Relaxed structures from a DFT study of these cases:
- an O vacancy with added H near the interface of amorphous Al2O3 on amorphous SiO2
- an O vacancy near the interface of amorphous Al2O3 on amorphous SiO2

They can include metastable forms and reference structures, such as a clean host or a free molecule. Learned potentials proposed many of the starting structures, and made any amorphous part.

A periodic cell (Al52HO147Si35, charge -1), relaxed in r2SCAN:
235
Lattice="11 0 0 0 11 0 0 0 24.3453" pbc="T T T"
Si 7.236 7.458 0.125
Al 2.475 8.693 0.057
Al 5.391 0.988 0.165
Al 2.583 2.954 0.166
O 4.291 8.686 0.254
O 1.123 2.005 0.389
Si 8.96 5.204 0.422
O 3.097 6.167 0.361
O 4.143 2.18 0.521
Al 6.026 4.969 0.635
O 2.606 10.379 0.692
Al 1.089 0.27 0.797
Al 10.598 2.861 0.875
O 7.691 4.422 1.125
O 6.227 6.66 1.096
O 8.195 8.444 1.077
O 9.489 1.609 1.163
Al 9.923 7.816 1.184
O 9.598 6.109 1.667
O 2.024 8.065 1.664
O 5.225 0.223 1.779
O 2.697 3.681 1.82
Al 4.231 9.749 1.81
Al 2.545 6.405 2.007
O 5.476 4.141 2.065
Al 4.246 2.957 2.186
O 10.994 3.612 2.434
Al 8.533 1.341 2.535
O 10.627 8.595 2.534
O 0.759 10.913 2.521
Al 7.434 9.173 2.616
O 5.695 8.695 2.655
O 7.561 10.893 2.788
Al 1.412 9.233 2.882
Al 7.104 4.175 2.992
Al 10.383 5.207 2.999
O 1.283 5.619 2.988
O 7.12 2.322 3.141
Al 1.603 3.768 3.231
Al 5.956 0.903 3.31
O 3.188 9.837 3.254
O 3.734 6.63 3.396
Al 5.479 7.13 3.544
O 4.461 2.05 3.677
O 8.762 4.452 3.652
O 8.321 8.262 3.805
Al 0.38 0.922 3.906
O 9.667 1.433 3.905
O 1.679 2.091 3.976
O 6.325 5.57 4.01
Al 10.245 8.054 4.209
O 10.207 6.293 4.389
O 2.844 4.163 4.497
O 1.062 8.502 4.467
O 5.534 10.855 4.698
Al 3.881 10.23 4.82
Al 3.005 5.854 4.89
Al 3.188 2.369 5.017
Al 9.406 2.412 5.348
Al 9.004 5.227 5.274
O 5.981 7.773 5.277
O 10.821 3.443 5.415
O 0.285 10.929 5.395
Al 7.91 8.242 5.542
O 3.017 0.538 5.656
O 3.513 8.72 5.692
Al 6.208 5.947 5.859
O 9.8 8.595 5.851
O 7.952 6.448 6.006
Al 1.813 8.332 6.013
O 7.902 10.032 5.959
O 8.346 3.664 6.055
O 4.333 5.991 6.061
H 10.937 6.046 6.203
O 1.826 6.566 6.24
Al 9.65 10.39 6.302
Al 6.442 10.936 6.267
Al 1.57 0.16 6.576
O 9.485 1.219 6.625
O 3.43 2.998 6.714
O 10.268 5.562 6.747
O 6.533 1.548 6.78
O 5.966 4.409 6.809
Al 4.795 8.107 6.826
Al 7.075 3.105 7.146
Al 10.914 3.842 7.08
O 5.582 9.707 7.139
Al 4.288 4.545 7.349
O 1.556 9.527 7.353
O 1.186 1.448 7.696
O 1.443 4.223 7.752
Al 1.786 5.916 8.004
O 9.936 10.417 8.099
Al 10.393 1.219 8.283
Al 2.453 2.782 8.273
Al 9.623 6.468 8.276
O 10.018 3.019 8.357
O 3.852 8.684 8.444
O 3.467 5.804 8.464
O 8.583 7.909 8.529
O 0.375 6.893 8.576
O 7.31 3.434 8.931
Al 5.47 9.576 8.915
O 4.216 3.538 8.975
Al 6.965 7.104 8.956
Al 2.333 9.336 8.985
Al 8.766 9.578 9.133
O 7.17 10.332 9.175
Al 8.976 4.128 9.322
O 4.899 0.105 9.644
Al 5.778 3.642 9.843
O 1.833 2.682 9.95
O 5.912 8.162 9.954
O 2.32 10.795 9.972
O 10.74 0.95 10.126
Al 3.618 5.288 10.247
O 1.671 5.404 10.229
O 1.833 8.185 10.331
Al 6.552 0.559 10.4
Al 0.643 6.85 10.356
O 5.467 5.25 10.459
O 9.373 9.805 10.739
Al 1.47 1.177 10.792
O 8.17 1.167 10.791
O 9.761 4.032 10.898
O 7.592 6.666 10.869
Si 9.515 0.348 11.11
O 5.815 2.341 11.056
O 10.155 7.189 11.055
Al 3.924 10.775 11.086
O 3.886 6.81 11.249
Al 1.377 3.884 11.293
Al 5.763 6.94 11.3
O 3.202 4.071 11.703
Si 2.839 7.965 11.668
Si 8.819 7.008 11.918
O 5.718 10.844 11.865
O 2.999 0.956 12.04
O 3.563 9.316 11.965
O 0.816 2.28 12.189
O 7.504 3.878 12.162
Si 9.074 4.227 12.353
Si 6.346 2.868 12.548
O 9.992 0.581 12.646
O 0.792 4.884 12.638
O 1.819 7.324 12.741
O 9.067 5.732 12.902
O 5.924 7.556 12.936
O 8.436 8.201 12.953
Si 10.63 1.934 13.283
O 5.227 3.767 13.311
Si 3.622 3.962 13.284
Si 6.007 0.157 13.428
O 6.79 1.594 13.446
O 9.628 3.172 13.423
Si 1.55 5.926 13.572
Si 3.157 1.058 13.672
Si 7.042 8.32 13.794
O 3.017 2.636 14.019
O 2.999 5.27 14.027
O 4.578 0.447 14.129
O 6.782 9.924 14.077
O 2.056 0.163 14.431
O 0.019 1.635 14.816
O 0.632 6.364 14.804
O 7.184 7.71 15.293
Si 0.992 0.601 15.572
O 0.219 10.337 16.167
Si 10.993 6.497 16.257
O 9.824 5.405 16.52
O 10.35 7.963 16.504
O 1.769 1.326 16.767
Si 6.937 7.832 16.878
O 5.457 7.274 17.234
O 1.181 6.275 17.318
Si 10.711 9.316 17.307
O 7.143 9.414 17.329
O 7.847 6.732 17.647
O 8.225 1.18 17.671
O 1.75 3.731 17.678
Si 8.886 5.519 17.844
O 3.262 8.292 17.916
O 8.238 4.016 18.044
Si 1.89 2.192 18.103
O 9.486 9.949 18.127
Si 8.01 10.576 18.125
Si 1.914 5.219 18.275
O 3.475 5.657 18.261
Si 4.278 7.08 18.294
O 0.782 8.987 18.452
Si 8.079 2.513 18.664
O 3.341 1.94 18.785
Si 2.275 8.959 19.001
O 9.817 6.066 19.062
O 0.791 1.692 19.207
O 6.596 2.281 19.3
O 2.728 10.463 19.277
O 7.318 10.74 19.589
O 1.182 5.199 19.732
O 4.775 7.214 19.845
Si 3.396 0.772 19.912
O 9.13 2.426 19.917
Si 6.412 0.942 20.22
O 4.894 0.451 20.286
Si 10.758 5.723 20.341
O 2.395 8.053 20.336
Si 0.866 1.398 20.82
O 9.802 4.699 21.142
Si 3.744 7.521 21.078
O 2.454 1.231 21.168
O 0.042 0.113 21.317
Si 9.662 3.126 21.298
O 0.122 6.824 21.431
O 0.175 2.621 21.605
O 6.783 1.291 21.714
O 4.394 8.723 21.935
O 3.475 6.254 22.02
O 10.064 8.969 22.203
O 8.677 2.798 22.526
Si 0.179 7.871 22.649
Si 10.246 10.511 22.615
O 8.809 0.195 22.852
Si 7.826 1.473 22.923
O 1.687 8.402 22.917
O 2.611 4.06 23.227
Si 5.15 9.173 23.265
Si 3.569 5.347 23.366
O 6.571 8.389 23.355
O 5.223 10.743 23.351
O 5.112 4.874 23.556
O 8.207 6.31 23.809
O 0.054 10.535 24
O 10.715 7.359 24.101
O 6.958 1.673 24.258
O 10.093 4.23 24.261

A periodic cell (Al52HO147Si35, charge +3), relaxed in HSE06:
235
Lattice="11 0 0 0 11 0 0 0 24.3453" pbc="T T T"
Al 5.4 1.115 0.093
Al 2.497 2.956 0.093
Al 2.432 8.521 0.075
Si 7.166 7.513 0.25
O 2.952 6.437 0.259
O 1.04 2.02 0.395
O 4.062 2.202 0.446
Si 8.959 5.287 0.429
O 4.234 8.827 0.423
Al 6.039 4.883 0.534
O 2.396 10.408 0.628
Al 0.879 0.286 0.782
Al 10.544 2.898 0.876
O 7.695 4.45 1.138
O 6.076 6.63 1.148
O 9.503 1.607 1.255
Al 9.906 7.825 1.262
O 8.139 8.379 1.284
Al 3.867 10.179 1.604
O 5.177 0.38 1.78
O 2.663 3.699 1.758
O 9.501 6.121 1.766
O 1.938 8.13 1.755
O 5.502 4.048 1.999
Al 2.425 6.452 1.955
Al 4.189 2.937 2.114
Al 8.504 1.259 2.537
O 10.91 3.584 2.496
O 0.635 10.976 2.569
O 10.591 8.523 2.67
Al 5.451 6.937 2.839
Al 7.465 9.16 2.829
O 7.463 10.912 2.85
Al 7.115 4.248 2.886
O 1.183 5.619 2.85
Al 1.304 9.306 2.929
Al 10.357 5.217 3.028
O 5.847 8.599 2.984
Al 1.579 3.83 3.136
O 3.747 6.517 3.235
O 3.14 10.024 3.197
Al 5.923 0.969 3.348
O 7.205 2.38 3.313
O 4.384 2.073 3.652
O 6.411 5.726 3.736
O 8.743 4.354 3.753
Al 0.252 1.076 3.878
O 9.487 1.39 4.061
O 1.508 2.237 4.055
O 8.468 8.527 4.122
O 2.8 4.167 4.417
Al 10.261 7.995 4.397
O 10.288 6.191 4.511
O 0.983 8.713 4.608
Al 3.92 10.408 4.718
Al 8.503 2.84 4.806
Al 3.277 5.76 4.824
O 5.592 0.133 4.908
Al 3.076 2.411 4.994
O 0.086 0.228 5.466
Al 9.196 5.189 5.545
Al 6.403 5.781 5.539
O 3.599 8.848 5.53
O 2.899 0.572 5.552
O 9.921 3.472 5.822
O 7.353 3.986 5.802
Al 7.909 8.17 5.755
O 4.673 5.424 5.869
O 8.009 6.397 5.923
Al 9.38 0.403 5.975
O 7.953 1.561 6.034
O 6.12 7.661 5.966
Al 1.962 8.326 5.966
O 2.147 6.567 6.084
O 9.835 8.177 6.199
O 8.06 10.069 6.347
Al 1.51 0.119 6.517
Al 6.55 0.256 6.518
O 3.354 2.965 6.708
Al 4.798 8.475 6.72
O 5.634 9.924 7.176
Al 7.13 2.959 7.277
Al 4.214 4.425 7.321
O 9.794 5.437 7.342
O 1.645 9.508 7.318
Al 10.543 3.852 7.422
Al 9.965 7.163 7.631
O 1.343 1.342 7.729
O 1.239 4.152 7.674
O 9.858 0.13 7.761
O 5.813 4.001 7.794
Al 1.785 5.837 7.767
O 6.576 1.414 8.01
Al 8.671 9.889 8.065
Al 2.342 2.776 8.316
O 3.436 5.742 8.301
O 3.963 8.596 8.325
O 0.568 7.001 8.41
O 8.836 8.195 8.547
O 10.033 2.68 8.633
Al 10.93 1.19 8.767
O 7.83 3.727 8.947
H 7.812 4.691 8.931
Al 5.498 9.485 8.911
Al 2.453 9.297 8.968
O 3.793 3.508 9.147
O 7.293 10.155 9.122
Al 5.556 3.654 9.515
O 4.889 10.997 9.512
Al 6.543 0.726 9.878
O 6.108 8.144 9.886
O 1.512 2.45 9.956
O 2.429 10.718 9.992
Al 8.963 2.943 10.109
Al 7.858 8.473 10.092
Al 3.541 5.184 10.175
O 1.637 5.307 10.173
Al 0.75 6.826 10.242
O 10.897 0.386 10.342
O 5.513 5.176 10.317
O 1.96 8.132 10.271
O 8.435 1.21 10.374
O 6.061 2.4 10.667
O 7.896 6.867 10.928
O 8.964 9.614 10.882
Al 1.623 0.988 11.02
O 10.263 3.77 11.032
Si 9.455 0.089 11.129
O 3.973 6.725 11.104
Al 5.863 6.816 11.119
Al 4.095 10.713 11.074
O 10.393 7.107 11.197
Al 1.249 3.797 11.277
O 3.143 3.962 11.624
Si 2.965 7.877 11.62
O 5.912 10.95 11.588
O 8.007 3.583 11.739
O 3.746 9.211 11.871
O 3.161 0.875 12.054
Si 9.075 6.93 12.092
Si 6.566 2.903 12.205
O 0.845 1.952 12.359
Si 9.51 4.096 12.478
O 9.691 0.515 12.645
O 0.805 4.754 12.72
O 1.944 7.203 12.658
O 6.114 7.538 12.716
O 5.454 3.875 12.864
O 9.145 5.554 12.936
O 6.932 1.654 13.146
Si 3.812 3.943 13.121
Si 6.228 0.17 13.175
O 8.661 8.026 13.182
Si 10.61 1.639 13.395
O 9.767 3.006 13.597
Si 1.661 5.843 13.562
Si 3.413 1.029 13.697
Si 7.126 8.286 13.725
O 7.036 9.931 13.739
O 3.154 5.213 13.891
O 4.839 0.347 13.968
O 3.428 2.617 13.959
O 2.325 0.226 14.533
O 10.95 1.121 14.847
O 0.76 6.332 14.775
O 6.965 7.795 15.235
Si 1.181 0.472 15.663
Si 0.069 6.482 16.226
O 0.718 10.117 16.336
O 9.886 5.399 16.456
O 10.416 7.946 16.456
O 1.725 1.493 16.741
Si 6.902 7.88 16.848
O 1.253 6.277 17.279
O 5.446 7.36 17.31
Si 10.804 9.241 17.34
O 7.188 9.446 17.274
O 7.859 6.739 17.471
O 8.209 1.225 17.578
Si 8.883 5.529 17.739
O 1.734 3.78 17.805
O 8.213 4.04 17.938
O 9.556 10.054 17.929
O 3.199 8.307 17.997
Si 8.056 10.623 18.035
Si 1.865 2.231 18.151
Si 1.94 5.28 18.325
O 3.504 5.704 18.354
Si 4.269 7.143 18.356
Si 8.047 2.547 18.571
O 0.671 8.836 18.631
O 3.321 1.948 18.797
O 9.766 6.077 18.992
Si 2.2 8.967 19.072
O 0.776 1.658 19.233
O 6.572 2.29 19.224
O 2.604 10.498 19.258
O 7.374 10.783 19.516
O 9.101 2.468 19.828
O 1.173 5.364 19.754
Si 3.368 0.758 19.89
O 4.779 7.324 19.906
Si 6.388 0.938 20.114
O 4.882 0.382 20.18
Si 10.701 5.795 20.284
O 2.384 8.16 20.458
Si 0.854 1.359 20.84
O 9.818 4.72 21.092
Si 3.725 7.565 21.106
O 2.452 1.221 21.181
Si 9.642 3.152 21.198
O 0.07 0.074 21.431
O 10.962 6.899 21.41
O 6.68 1.306 21.644
O 0.113 2.582 21.588
O 3.407 6.252 21.968
O 4.321 8.663 22.138
O 9.875 8.98 22.287
O 8.611 2.884 22.422
Si 10.132 10.521 22.64
Si 10.991 7.866 22.672
O 8.735 0.296 22.809
Si 7.759 1.567 22.79
O 1.472 8.396 23.033
O 2.439 4.188 23.295
Si 3.432 5.439 23.338
Si 5.086 9.238 23.386
O 5.122 10.805 23.41
O 4.946 4.926 23.617
O 6.522 8.504 23.555
O 8.017 6.313 23.897
O 10.483 7.259 24.112
O 10.791 10.492 24.116
O 6.935 1.821 24.175
O 10.059 4.279 24.295

A periodic cell (Al52HO147Si35, charge +3), relaxed in HSE06:
235
Lattice="11 0 0 0 11 0 0 0 24.3453" pbc="T T T"
Al 2.396 8.515 0.043
Al 5.366 1.102 0.055
Al 2.479 2.949 0.066
O 2.925 6.418 0.238
Si 7.162 7.514 0.214
O 1.025 2.01 0.371
O 4.046 2.205 0.426
Si 8.955 5.288 0.413
O 4.199 8.814 0.368
Al 6.029 4.877 0.503
O 2.363 10.398 0.595
Al 0.847 0.28 0.766
Al 10.54 2.903 0.859
O 7.685 4.448 1.108
O 6.064 6.625 1.097
O 9.499 1.611 1.227
Al 9.903 7.815 1.243
O 8.138 8.373 1.251
Al 3.837 10.156 1.561
O 5.147 0.346 1.722
O 2.642 3.714 1.723
O 1.904 8.12 1.722
O 9.492 6.116 1.754
Al 2.399 6.445 1.934
O 5.492 4.057 1.979
Al 4.17 2.958 2.089
Al 8.506 1.27 2.519
O 10.909 3.583 2.48
O 0.622 10.979 2.557
O 10.575 8.522 2.656
Al 5.431 6.94 2.777
Al 7.456 9.165 2.788
O 7.463 10.916 2.777
Al 7.11 4.235 2.865
O 1.166 5.626 2.863
O 5.837 8.596 2.914
Al 1.278 9.297 2.905
Al 10.333 5.21 3.032
Al 1.574 3.836 3.119
O 3.73 6.535 3.208
O 3.099 10 3.154
Al 5.91 0.953 3.256
O 7.194 2.368 3.295
O 4.381 2.064 3.606
O 8.738 4.344 3.712
O 6.407 5.749 3.691
Al 0.265 1.089 3.867
O 9.497 1.399 4.04
O 1.522 2.251 4.046
O 8.452 8.553 4.099
O 2.834 4.179 4.361
Al 10.24 8.001 4.385
O 10.24 6.206 4.502
O 0.971 8.711 4.595
O 5.571 0.027 4.745
Al 3.878 10.411 4.655
Al 8.569 2.856 4.812
Al 3.26 5.777 4.803
Al 3.105 2.442 4.978
O 0.115 0.251 5.464
O 2.923 0.602 5.541
Al 6.374 5.877 5.473
O 3.582 8.888 5.544
Al 9.146 5.219 5.561
Al 7.9 8.24 5.741
O 9.98 3.549 5.79
O 7.414 4.042 5.777
O 4.667 5.457 5.84
O 7.972 6.459 5.923
O 6.093 7.733 5.947
Al 9.41 0.405 5.981
Al 1.947 8.342 5.962
O 8.093 1.616 6.12
O 2.144 6.583 6.096
O 9.826 8.201 6.191
Al 6.4 0.368 6.333
O 8.053 10.117 6.311
Al 1.538 0.152 6.52
O 3.325 3.081 6.683
Al 4.806 8.576 6.733
O 5.836 1.789 7.15
Al 7.085 2.958 7.17
O 5.677 10.008 7.174
Al 4.236 4.487 7.336
O 1.663 9.533 7.327
Al 10.536 3.905 7.421
O 9.75 5.476 7.357
Al 9.948 7.205 7.638
O 1.366 1.375 7.741
O 1.231 4.185 7.716
O 9.889 0.139 7.766
O 5.968 4.508 7.815
Al 1.787 5.863 7.796
Al 8.618 9.981 8.043
H 6.391 5.316 8.125
Al 2.4 2.814 8.296
O 3.448 5.778 8.323
O 0.55 7.018 8.431
O 4.027 8.71 8.364
O 8.82 8.287 8.542
O 9.994 2.719 8.618
Al 10.922 1.235 8.746
Al 5.573 9.639 8.912
O 7.461 3.114 8.962
Al 2.48 9.333 8.975
O 3.992 3.518 9.061
O 7.317 10.42 9.12
Al 5.772 3.605 9.59
O 5.01 0.103 9.67
O 1.607 2.51 9.949
O 6.196 8.264 9.887
Al 8.845 2.926 10.043
O 2.493 10.75 10.01
Al 7.948 8.475 10.125
Al 3.637 5.182 10.181
O 1.687 5.329 10.178
O 10.935 0.445 10.338
Al 6.622 0.663 10.347
O 5.598 5.184 10.343
Al 0.775 6.837 10.262
O 1.994 8.146 10.26
O 8.456 1.215 10.619
O 5.954 2.342 10.902
O 8.985 9.652 10.92
Al 1.676 1.043 11.007
O 10.147 3.797 10.973
O 7.924 6.894 10.959
O 4.04 6.755 11.084
Al 5.925 6.873 11.126
Al 4.101 10.71 11.142
Si 9.555 0.094 11.214
O 10.412 7.153 11.213
Al 1.282 3.823 11.271
O 3.203 3.99 11.631
Si 2.995 7.875 11.61
O 7.89 3.635 11.786
O 5.932 10.862 11.814
O 3.748 9.21 11.916
O 3.178 0.879 12.104
Si 9.108 6.951 12.126
O 0.882 2.055 12.314
Si 6.52 2.917 12.368
Si 9.409 4.097 12.419
O 1.961 7.196 12.628
O 9.905 0.438 12.732
O 0.818 4.777 12.686
O 6.148 7.611 12.726
O 9.162 5.564 12.94
O 5.437 3.913 13.025
Si 3.789 3.964 13.169
O 8.688 8.056 13.208
O 6.927 1.665 13.304
Si 6.23 0.175 13.392
Si 10.686 1.717 13.398
O 9.721 3.001 13.518
Si 1.643 5.859 13.552
Si 3.39 1.04 13.751
Si 7.159 8.296 13.781
O 3.122 5.23 13.927
O 7.055 9.941 13.946
O 3.368 2.631 13.986
O 4.812 0.384 14.116
O 2.28 0.203 14.525
O 0.72 6.356 14.746
O 0.059 1.378 14.895
O 7.01 7.713 15.259
Si 1.17 0.507 15.677
Si 0.038 6.465 16.208
O 0.536 10.174 16.244
O 9.85 5.385 16.429
O 10.391 7.927 16.455
O 1.841 1.373 16.817
Si 6.894 7.825 16.868
O 1.222 6.224 17.252
O 5.43 7.289 17.276
Si 10.76 9.244 17.312
O 7.149 9.398 17.295
O 7.843 6.698 17.525
O 8.192 1.174 17.59
Si 8.876 5.485 17.738
O 1.692 3.721 17.788
O 8.218 3.99 17.929
O 3.197 8.26 17.95
O 9.511 9.99 17.977
Si 8.019 10.576 18.059
Si 1.876 2.19 18.191
Si 1.915 5.229 18.296
O 3.48 5.647 18.305
Si 4.249 7.083 18.32
Si 8.041 2.505 18.576
O 0.699 8.875 18.558
O 3.314 1.979 18.898
O 9.779 6.019 18.98
Si 2.221 8.959 19.021
O 0.768 1.599 19.244
O 6.56 2.261 19.22
O 2.66 10.482 19.202
O 7.344 10.752 19.538
O 1.178 5.325 19.741
O 9.089 2.432 19.839
Si 3.365 0.729 19.924
O 4.754 7.265 19.869
Si 6.376 0.924 20.131
O 4.876 0.364 20.226
Si 10.707 5.752 20.278
O 2.378 8.154 20.411
Si 0.828 1.297 20.851
O 9.828 4.681 21.095
Si 3.71 7.545 21.07
O 2.417 1.116 21.213
Si 9.645 3.114 21.206
O 0.008 0.032 21.429
O 10.955 6.876 21.387
O 6.677 1.325 21.649
O 0.116 2.541 21.59
O 3.378 6.249 21.95
O 4.332 8.648 22.077
O 9.835 8.934 22.294
O 8.632 2.845 22.444
Si 10.085 10.477 22.649
Si 10.978 7.837 22.654
O 8.687 0.246 22.826
Si 7.75 1.547 22.808
O 1.456 8.392 22.987
O 2.423 4.172 23.259
Si 3.411 5.427 23.316
Si 5.067 9.23 23.341
O 5.09 10.799 23.361
O 6.509 8.511 23.53
O 4.928 4.915 23.592
O 8.023 6.317 23.869
O 10.502 7.231 24.105
O 10.758 10.456 24.119
O 6.911 1.809 24.179
O 10.059 4.283 24.278

A periodic cell (Al52HO147Si35, charge +2, net moment 1 μB), relaxed in HSE06:
235
Lattice="11 0 0 0 11 0 0 0 24.3453" pbc="T T T"
Al 2.354 8.46 0.037
Al 5.348 1.038 0.083
Al 2.489 2.916 0.087
O 2.877 6.369 0.208
Si 7.126 7.473 0.254
O 4.153 8.764 0.34
O 1.025 1.979 0.358
Si 8.896 5.219 0.445
O 4.067 2.188 0.468
Al 5.993 4.865 0.577
O 2.317 10.341 0.607
Al 0.809 0.254 0.771
Al 10.517 2.871 0.822
O 9.456 1.577 1.117
O 7.64 4.401 1.16
O 6.056 6.595 1.169
Al 9.865 7.781 1.233
O 8.109 8.346 1.258
Al 3.793 10.082 1.564
O 5.113 0.243 1.711
O 2.621 3.697 1.727
O 9.502 6.077 1.731
O 1.866 8.049 1.705
Al 2.387 6.378 1.924
Al 4.157 2.961 2.134
O 5.426 4.119 2.061
Al 8.455 1.295 2.443
O 10.914 3.597 2.399
O 10.543 8.508 2.627
O 0.594 10.926 2.555
O 7.462 10.882 2.748
Al 7.424 9.138 2.808
O 1.187 5.593 2.944
Al 5.449 6.837 2.889
Al 1.25 9.246 2.878
Al 7.091 4.158 2.972
Al 10.323 5.185 3.044
O 5.828 8.509 2.975
O 7.074 2.305 3.14
Al 1.532 3.756 3.127
Al 5.888 0.887 3.232
O 3.707 6.483 3.18
O 3.057 9.909 3.151
O 4.343 1.997 3.6
O 8.775 4.278 3.699
O 9.542 1.496 3.844
Al 0.216 0.985 3.907
O 6.396 5.661 3.868
O 1.491 2.152 4.035
O 8.415 8.495 4.094
O 2.792 4.097 4.357
Al 10.187 8.019 4.353
O 10.184 6.247 4.463
O 0.935 8.715 4.575
Al 3.115 5.744 4.737
Al 3.825 10.32 4.654
O 5.504 10.897 4.683
Al 8.992 2.807 4.914
Al 3.093 2.382 4.964
O 2.889 0.545 5.539
Al 9.13 5.226 5.531
O 0.014 0.187 5.553
O 10.371 3.696 5.622
O 3.526 8.829 5.593
Al 6.28 5.921 5.709
O 4.498 5.531 5.776
Al 7.865 8.274 5.769
O 7.82 3.892 5.859
O 7.971 6.479 5.951
Al 1.868 8.336 5.968
O 2.033 6.572 6.069
O 6.055 7.727 6.103
O 9.835 8.291 6.171
O 7.9 10.109 6.16
Al 6.369 0.103 6.256
O 8.699 1.656 6.342
Al 9.389 0.047 6.352
Al 1.506 0.148 6.527
O 3.399 3.038 6.67
Al 4.7 8.514 6.842
O 6.113 1.674 6.875
Al 7.404 2.743 7.114
O 5.54 9.973 7.241
Al 10.651 3.923 7.326
Al 4.319 4.521 7.279
O 9.838 5.477 7.304
O 1.624 9.546 7.349
O 6.097 4.846 7.378
Al 10.002 7.205 7.533
O 1.341 1.396 7.747
O 1.317 4.196 7.738
Al 1.82 5.884 7.758
H 6.624 5.353 8.046
O 9.896 10.854 8.082
Al 2.47 2.833 8.259
O 3.473 5.789 8.312
O 0.591 7.058 8.379
O 9.994 2.761 8.546
O 3.948 8.702 8.471
O 8.842 8.091 8.593
Al 10.867 1.236 8.694
O 7.394 3.194 8.923
O 4.158 3.538 8.961
Al 2.429 9.385 9.007
Al 5.614 9.624 8.967
Al 8.851 9.797 9.111
O 7.257 10.47 9.217
Al 7.554 7.068 9.274
O 4.988 0.099 9.713
Al 5.789 3.625 9.681
O 6.151 8.053 9.713
O 1.795 2.653 9.956
Al 8.851 3.01 9.962
O 2.46 10.812 10.042
Al 3.649 5.278 10.141
O 1.71 5.417 10.179
Al 0.726 6.882 10.195
O 5.552 5.233 10.336
O 1.907 8.219 10.314
Al 6.599 0.663 10.403
O 0.013 0.794 10.387
O 8.477 1.338 10.646
O 9.365 9.865 10.765
O 10.068 3.908 10.93
Al 1.735 1.198 10.989
O 5.967 2.37 10.966
O 7.765 6.653 10.977
O 10.294 7.166 11.049
O 3.979 6.817 11.117
Al 5.829 6.931 11.207
Al 4.062 10.748 11.16
Si 9.679 0.33 11.251
Al 1.383 3.924 11.271
O 3.262 4.081 11.632
Si 2.926 7.943 11.635
O 7.838 3.739 11.864
O 3.719 9.257 11.937
O 5.898 10.908 11.881
Si 9.018 7.012 12.003
O 3.198 0.958 12.119
O 0.959 2.241 12.322
Si 6.523 2.961 12.436
Si 9.367 4.217 12.39
O 0.851 4.883 12.65
O 1.937 7.311 12.717
O 9.989 0.615 12.784
O 6.061 7.689 12.766
O 9.203 5.695 12.928
O 8.601 8.179 13.021
O 5.437 3.959 13.085
Si 3.794 4.036 13.188
Si 6.203 0.23 13.447
O 6.93 1.707 13.367
Si 10.767 1.92 13.418
O 9.761 3.165 13.512
Si 1.644 5.932 13.567
Si 3.376 1.112 13.765
Si 7.138 8.364 13.756
O 3.127 5.303 13.94
O 3.344 2.705 13.999
O 7.019 9.994 14.012
O 4.79 0.466 14.177
O 2.248 0.26 14.502
O 0.72 6.359 14.782
O 0.139 1.597 14.923
O 7.093 7.729 15.229
Si 1.155 0.583 15.666
Si 0.02 6.489 16.224
O 0.414 10.274 16.167
O 9.835 5.406 16.438
O 10.386 7.962 16.434
Si 6.905 7.831 16.837
O 1.887 1.332 16.852
O 5.43 7.292 17.219
O 1.187 6.253 17.29
Si 10.746 9.295 17.272
O 7.141 9.403 17.279
O 7.83 6.704 17.529
O 8.18 1.177 17.582
O 1.731 3.728 17.738
Si 8.865 5.492 17.749
O 8.213 3.994 17.937
O 3.231 8.303 17.918
O 9.497 9.991 17.99
Si 8.006 10.58 18.055
Si 1.903 2.206 18.193
Si 1.907 5.231 18.289
O 3.465 5.675 18.276
Si 4.257 7.101 18.285
O 0.735 8.938 18.477
Si 8.033 2.503 18.579
O 3.33 1.995 18.917
O 9.772 6.03 18.984
Si 2.239 8.972 18.996
O 0.78 1.648 19.242
O 6.55 2.26 19.215
O 2.659 10.491 19.237
O 7.329 10.751 19.53
O 1.156 5.263 19.729
O 9.08 2.413 19.838
O 4.763 7.256 19.835
Si 3.364 0.743 19.946
Si 6.368 0.925 20.136
O 4.872 0.36 20.226
Si 10.694 5.724 20.281
O 2.378 8.104 20.353
Si 0.826 1.327 20.849
Si 3.712 7.514 21.046
O 9.778 4.666 21.073
O 2.412 1.145 21.222
Si 9.619 3.099 21.215
O 10.998 0.053 21.376
O 10.973 6.83 21.391
O 6.66 1.326 21.647
O 0.103 2.559 21.592
O 3.398 6.21 21.925
O 4.335 8.627 22.036
O 9.869 8.931 22.199
O 8.611 2.809 22.444
Si 10.987 7.837 22.63
Si 10.087 10.468 22.596
O 8.669 0.202 22.762
Si 7.736 1.506 22.816
O 1.48 8.371 22.933
O 2.468 4.107 23.237
Si 3.42 5.391 23.305
Si 5.038 9.189 23.333
O 5.07 10.76 23.348
O 6.466 8.447 23.546
O 4.942 4.921 23.616
O 7.994 6.278 23.906
O 10.5 7.288 24.084
O 10.767 10.451 24.054
O 6.897 1.732 24.184
O 9.998 4.248 24.243
